Simulation summary

[LAK] HfNi3 intermetallic (space group R-3m), crystal structure from r2SCAN: ρλ along the a axis at constant λ = 70.5 ×10⁻¹⁶ Ω m², resistivity–mean free path product for transport along c, constant-λ approximation = 28.1 ×10⁻¹⁶ Ω m², product of bulk resistivity and electron mean free path ρ0λ (constant λ, conductivity averaged over directions) = 46.9 ×10⁻¹⁶ Ω m²
[transition-state theory on rev-vdW-DF2//r2SCAN+rVV10 (no better than guessing on published processes)] bare Ru(0001) against SiOCH (modelled by methylated amorphous SiO2 with 2.8 Si-CH3 and 1.4 OH per nm²), initial uptake of RuO4 after the inhibitor iodoethane (100 Pa; a full layer wherever it stays), p_precursor = 10 Pa (remark: this method missed its lab check on sticking probabilities; first steps on ideal surfaces, not a film's selectivity; one patch of a glass that a learned potential made; the slab may have a lower form; this approach missed its lab check on selectivity; uptake on Ru(0001) may be too high; uptake on SiOCH may be too low): log10 of the relative uptake rate on Ru(0001) versus SiOCH at 150 °C = 13.8, log10 of the relative uptake rate on Ru(0001) versus SiOCH at 250 °C = 11.9, log10 of the relative uptake rate on Ru(0001) versus SiOCH at 350 °C = 10.6
[LAK with a full core hole on r2SCAN geometries] amorphous InGaZnO4 with a low mass density of 5.24 g cm⁻³, O atom (neighbours Zn at 1.88 Å (which has 3 O), Zn at 1.89 Å (4 O), Zn at 2.08 Å (4 O), In at 2.17 Å (5 O)), sample 1, generated by quenching, no defect introduced, smeared by 1 eV, energy axis anchored to the peak position measured for ZnO (remark: not checked against measurements; a learned potential made the glass): O K-edge absorption cross section at the 1st of 2 peaks = 1.18 Mb, σ_peak (O K-edge, 2nd of 2 peaks) = 0.88 Mb
[HSE06 ΔSCF] nitrided SiO2/Si(001), Si atom (bonded to 1 O at 1.64 Å, 1 F at 1.66 Å and 2 Si at 2.33 Å; bonded to the added F; 1.3 Å into the Si from the interface) at a regular Si-Si bond with added F (charge +1; 1.2 Å into the Si from the interface) in a stack (remark: atoms' shifts narrowly missed their lab check; one small model of the interface; the frozen core made Si's shifts 12% too large in test molecules): change in the same atom's Si 2p binding energy on introducing the defect = 1.61 eV
[rev-vdW-DF2] next CH adsorbed on the (111) face of iridium with an existing adlayer of 5.8 CH/nm², slab cell with a surface area of 1.03 nm²: d(C_ads–Ir_surf), shortest = 2.01 Å, C-H bond length of the adsorbed species = 1.10 Å
[r²SCAN] amorphous In-Ga-Zn oxide (In:Ga:Zn = 1:3:2), Ga atom (neighbours O at 1.82, 1.87 and 1.88 Å; nearest metal Zn at 2.92 Å; 1.76 Å from the defect) with the most spin in its sphere at an O vacancy (charge +1; the missing O was bonded to 3 In and 1 Ga; nearest metals Ga at 1.8 Å, In at 2.4 Å, In at 2.5 Å, In at 2.6 Å and Zn at 3.0 Å) (remark: a learned potential made the glass; this form is never the stable one in HSE06): s-projected atomic spin population (PAW sphere) = 0.100 electrons, p component of the local spin magnetization in the PAW sphere = 0.100 electrons, d spin density integrated over the atom's PAW sphere = 0.003 electrons
[RPBE] Ni2Al3 intermetallic (space group P-3m1), off-center C on the Ni site (remark: not checked against measurements): formation energy relative to the most stable C site in the extreme Ni-rich limit, where a native defect has zero formation energy = 0.32 eV, formation energy relative to the most stable C site in the extreme Al-rich limit, where a native defect has zero formation energy = 0.00 eV, ΔEf relative to the most stable C site (midpoint chemical potentials) = 0.00 eV
[r2SCAN+rVV10 with PBEsol's Born charges and ε∞] (111)-stacked superlattice of perovskite-structured SrTiO3 and LaAlO3, 3 and 1 cation planes in turn, stress-free, space group P1, pseudocubic axes a ≤ b ≤ c, single domain at 0 K and fixed strain (remark: this method missed its lab check; a very soft mode makes the permittivity uncertain normal to the layers; the cell is polar, so this may be a frozen ferroelectric's response; omits the quantum motion that keeps real SrTiO3 non-polar): smallest principal value of the zero-frequency dielectric tensor = 61.8, intermediate principal static relative permittivity = 64.0, highest principal value of the static permittivity tensor = 73.2
[r2SCAN-D4//ωB97X-D3(BJ)] the gas-phase dissociative electron attachment e⁻ + Sc(vinyl)Cl2 → ScCl2 + C2H3⁻ (remark: not checked against measurements): thermochemical threshold Eth(0 K) = 2.99 eV
[CCSD(T)//PBE0-D3(BJ)] gas-phase reaction SiHMe3 + HF → SiHMe2F + CH4: ΔrH(298 K) = -146.4 kJ mol⁻¹
[DD-r2SCAN] rhombohedral LaAlO3 (space group R-3c), Cu_Al, lowest-energy configuration for each charge state (remark: rough, as the host's stress is far from linear; not checked against measurements): relaxation volume ΔV_rel of the 0 charge state = 3.1 Å³
[ωB97M-V//ωB97X-D3(BJ)] loss of I⁻ from gaseous SnClI2⁻ to give SnClI (remark: not checked against measurements): D(0 K) = 1.87 eV
[transition-state theory on PBEsol with r2SCAN+rVV10's prefactor] a single Mo adatom on Mo(110) with Ni in a quarter of its top layer (remark: not checked against measurements; the added element's arrangement is assumed; the prefactor is assumed, and may be tenfold off): site-exchange rate per path with a top-layer atom, 25 °C = 1.1e-06 s⁻¹, site-exchange rate per path with a top-layer atom, 100 °C = 0.0056 s⁻¹, site-exchange rate per path with a top-layer atom, 250 °C = 93 s⁻¹, site-exchange rate per path with a top-layer atom, 400 °C = 20000 s⁻¹
[scalar-relativistic LDA] an isolated pair of neutral C and W atoms, lowest electronic state found, relative to the separate atoms (remark: not checked against measurements; lacks spin-orbit coupling, which matters here): interatomic potential at 0.8 Å = 119.7 eV, interatomic potential at 0.9 Å = 67.46 eV, interatomic potential at 1 Å = 36.64 eV, interatomic potential at 1.1 Å = 18.35 eV, interatomic potential at 1.2 Å = 7.198 eV, interatomic potential at 1.3 Å = 0.411 eV
[r2SCAN + Kubo-Greenwood on PBEsol geometries] amorphous Ir20Si80, melt-quenched, atoms at rest (remark: this method missed its lab check on glasses; the true value may be far higher, owing to localization; such Si-rich glasses come out far too low; not fully relaxed; a learned potential made the glass): residual dc resistivity = 365 μΩ-cm
[HSE] vacancy on an inner site of N in free-standing monolayer WSi2N4 (remark: not checked against measurements): formation energy of the neutral defect relative to gas-phase N2 = 4.62 eV